Calculated properties

| compound | symmetry | system | theory | result |
|---|---|---|---|---|
| Mn₂Pd₃ | #139 | (001) slab | r2SCAN meta-GGA | DFT-r2SCAN CO adsorption energy -1.246 eV |
| Bi₂SeS₂ | #62 | - | HSE06 hybrid DFT | calculated E_g (direct) 1.63 eV |